CsPbGeO3F in P-6m2 | AM05 (remark: doubtful: it includes the strain energy of another functional's geometry) | enthalpy of formation: -1.54 eV/atom
δ-UO3 | LAK (remark: doubtful: it includes the strain energy of another functional's geometry) | enthalpy of formation: -3.48 eV/atom; vs lab value: formation enthalpy -290 kcal/mol (δ, 298 K, solution calorimetry)
La3PbB in Pm-3m | r2SCAN | enthalpy of formation: -0.44 eV/atom
Co5Ni4 in I4/mmm | SevenNet-l3i5 (machine-learned potential) | enthalpy of formation: -0.04 eV/atom
Pb2Sn4CdHgTe8 in Fmmm | SOGGA | enthalpy of formation: -0.26 eV/atom
Hf4Pd2AgAu5 in I4mm, I4mm chemical order, 40% hetero-pairs | LAK (remark: doubtful: it includes the strain energy of another functional's geometry) | enthalpy of formation: -0.52 eV/atom
TiNiPb in Cmcm | PET-OMat-S (machine-learned potential) | enthalpy of formation: -0.07 eV/atom
CdGa2GeAs4 in I-42m | HSE06 | enthalpy of formation: -0.31 eV/atom